Simulation summary

Q: What does r2SCAN meta-GGA give for AlB₁₂C₆N₁₀ (Amm2)?
A: The heat of formation is -0.89 eV per atom.

Task: estimate the DFT (PBEsol) result for DyRuSi₂ (Cmcm).
Answer: mean atomic volume 17.2 Å^3/atom